HSE06 ΔSCF predicts that the mean line of the regular Ga atoms inside the GaSb in a stack of Al2O3 on the Ga-terminated GaSb(001) surface (remark: one small model of the interface) has a Ga 2p core-electron binding energy shift (ΔCEBE) from gas-phase GaCl3 (vacuum-level reference) to the solid (GaSb VBM reference) of -9.34 eV.